| Formula | Case | Functional | Remark | log10(k/s⁻¹) at 400 °C | log10(k/s⁻¹) at 600 °C | log10(k/s⁻¹) at 800 °C | log10(k/s⁻¹) at 1000 °C |
|---|---|---|---|---|---|---|---|
| 2×1-reconstructed Si(001) with rebonded SB steps, otherwise H-terminated | reaction CH3* + H* → CH4(g) (recombinative desorption) at two neighbouring rebonded atoms at a step's foot (Si-CH3 and Si-H), slab model with a 4.73 nm² lateral cell | transition-state theory on HSE06-D3(BJ)//r2SCAN+rVV10 with a ωB97M-V cluster correction | r2SCAN+rVV10 missed its lab check on barriers; a state with two lone dangling bonds may have a lower, spin-polarized form | -11.4 | -5.7 | -2.2 | 0.3 |